Simulation summary

Task: estimate the PBEsol result for orthorhombic magnesium hafnium oxide (MgHf2O5) (Cmcm, no. 63) (-2.4% [010] uniaxial strain, lateral dimensions fixed).
Answer: strain energy per atom 7.066 meV per atom and uniaxial stress (tension positive) -6.919 GPa

Q: What does PBE give for La2FeAl8 (P4/mmm)?
A: The cell parameter a is 4.350 angstrom, the lattice parameter c is 11.61 angstrom, the D_calc is 4.152 g/cm^3 and the average nearest-neighbor distance ⟨d_NN⟩ is 2.826 angstrom.